Task: estimate the MS0 result for Rh3Zn2In in P4/mmm (remark: doubtful: the cell isn't fully relaxed).
Answer: DOS within ~0.2 eV of EF 0.347 states/eV per atom

Task: estimate the optB88-vdW result for BaAg2MnS4 in I222, orthorhombic (+2.25% shear strain between [001] and [100]).
Answer: DOS within ~0.2 eV of EF 0.371 states/eV per atom, spin polarization ratio near the Fermi energy 87.34 % and max. atomic spin moment ms 2.942 Bohr magnetons

Q: What does optB88-vdW give for In4NAs2Sb in R3m, rhombohedral (-3% uniaxial strain along [0001], other dimensions held)?
A: The DOS within ~0.2 eV of EF is 0.120 states/eV per atom.

Q: What does LDA give for Nb2Ge in I4/mmm, tetragonal?
A: The DOS within ~0.2 eV of EF is 0.547 states/eV per atom and the average Fermi velocity is 4.633 10⁵ m/s.

Q: What does mBEEF give for Cu3Ag in I4/mmm (on the lattice of Cu3In)?
A: The DOS within ~0.2 eV of EF is 0.310 states/eV per atom.

Q: What does TM give for In3BN2P2 in P3m1 (at 3 GPa)?
A: The DOS within ~0.2 eV of EF is 0.108 states/eV per atom.

Q: What does LDA give for IrPt5 in C2/m, monoclinic (at 8 GPa)?
A: The DOS within ~0.2 eV of EF is 1.543 states/eV per atom.

Q: What does rev-vdW-DF2 give for BaHfP2 in R-3m, rhombohedral?
A: The DOS within ~0.2 eV of EF is 0.176 states/eV per atom and the average Fermi velocity is 5.240 10⁵ m/s.

Task: estimate the revTPSS result for ScPt5As in P4/mmm, tetragonal (on the lattice of ScPt5P).
Answer: DOS within ~0.2 eV of EF 0.198 states/eV per atom

Task: estimate the PBEsol result for MnPd in P4/mmm, tetragonal (+3% biaxial strain in the (001) plane, other dimensions held) (remark: not the ground state).
Answer: DOS within ~0.2 eV of EF 0.462 states/eV per atom, average Fermi velocity 5.806 10⁵ m/s, spin polarization ratio near the Fermi energy -39.88 %, max. atomic spin moment ms 4.047 Bohr magnetons, strain energy Es 21.41 meV/atom and average in-plane stress (tensile positive) 7.561 GPa
In experiments on unstrained MnPd (CuAuI type, P4/mmm), the ordered moment is 4.4 μB (for Mn, 298 K, neutron diffraction).

Q: What does TASK give for Hf3WCo2Ge3 in Amm2, orthorhombic?
A: The DOS within ~0.2 eV of EF is 0.467 states/eV per atom.

Task: estimate the r²SCAN+SOC result for NbW2Pt2Al4 in C222 (at 4 GPa).
Answer: DOS within ~0.2 eV of EF 0.653 states/eV per atom

Task: estimate the PBEsol+SOC result for Pb2CoWO6 in C2/m.
Answer: DOS within ~0.2 eV of EF 0.473 states/eV per atom, max. atomic spin moment ms 2.588 Bohr magnetons and maximum magnitude of the site-projected orbital moment 0.188 Bohr magnetons

Q: What does mBEEF give for ordered In0.5Al0.5P0.5Sb0.5 in Pmmm, orthorhombic?
A: The DOS within ~0.2 eV of EF is 0.477 states/eV per atom.

Q: What does PBEsol give for YCoIr4 in Cmmm, orthorhombic?
A: The DOS within ~0.2 eV of EF is 1.328 states/eV per atom.

Q: What does LDA give for GeTiSe3 in R-3?
A: The DOS within ~0.2 eV of EF is 0.618 states/eV per atom.

Q: What does r²SCAN give for RuIr3 in Pm-3m, cubic?
A: The DOS within ~0.2 eV of EF is 0.912 states/eV per atom and the average Fermi velocity is 6.826 10⁵ m/s.

Q: What does HISS give for vanadium digermanide (VGe2) in I4/mmm, tetragonal?
A: The DOS within ~0.2 eV of EF is 0.298 states/eV per atom and the average Fermi velocity is 7.142 10⁵ m/s.

Q: What does mBEEF give for Ba4PtSeI2 in P2/m, monoclinic (on the lattice of Ba4PtSI2)?
A: The DOS within ~0.2 eV of EF is 0.616 states/eV per atom.

Q: What does r²SCAN give for Pb4HgTe5 in I4/mmm, tetragonal (+2% biaxial strain in the (001) plane, other dimensions held) (remark: doubtful: the average over energy may be far from the value at the Fermi level itself, and can even change the other way)?
A: The DOS within ~0.2 eV of EF is 0.168 states/eV per atom.

Q: What does MS0 give for AgPtAu6 in I4/mmm (on the lattice of MgPtAu6)?
A: The DOS within ~0.2 eV of EF is 0.332 states/eV per atom.

Q: What does MS2 give for ZrFeBC in P4/nmm (remark: not the ground state)?
A: The DOS within ~0.2 eV of EF is 0.297 states/eV per atom, the spin polarization ratio near the Fermi energy is -30.76 % and the max. atomic spin moment ms is 1.521 Bohr magnetons.

Task: estimate the PBEsol result for LiPtNiGa in F-43m, cubic.
Answer: DOS within ~0.2 eV of EF 0.455 states/eV per atom and average Fermi velocity 5.277 10⁵ m/s

Q: What does LAK give for TiTaRe4 in F-43m, cubic (on the lattice of TiTaCr4)?
A: The DOS within ~0.2 eV of EF is 0.849 states/eV per atom.